MnCo in Pm-3m; DFT-r2SCAN; cell length a: 2.843 Å; calculated density: 8.232 g/cm^3; avg. NN distance rNN: 2.462 Å; average distance between Mn and its 8 nearest neighbours: 2.462 Å
Cu3Sn, film with its surfaces parallel to the (0001) planes, t ≈ 8 Å, outermost Sn atoms replaced with In; DFT-PBEsol; avg. NN distance rNN: 2.592 Å; vertical distance between the top and bottom atoms: 6.820 Å; first-neighbor distance from a substitutional site to the film's host atoms: 2.764 Å
Nb6Mo5Al in Immm, (001) facet, thickness t = 13.6 Å; r2SCAN+SOC; vacuum work function: 4.75 eV
Al2GaB3N6 in P31m, neutral B vacancy, 36-atom cell, from the pure elements; PET-OMat-S (machine-learned potential); E_f: 5.07 eV
ilmenite-type calcium metastannate, K-for-Ca substitution (K_Ca), 1 in every 6 substituted; DFT-HSE06; substitution energy E_sub: 6.12 eV
La2PtSi2 in C2/m; TM; density of electronic states g(E) within roughly 0.2 eV on either side of the Fermi level: 0.563 states/eV per atom
CoCuAl2 in Fm-3m, (110) surface, 4.1 Å film; DFT (LDA); density of electronic states g(E) within roughly 0.2 eV on either side of the Fermi level: 0.878 states/eV per atom
Pt2Pd8MgInGe2 in I4/mmm; PET-OMat-S (machine-learned potential); incompressibility: 143 GPa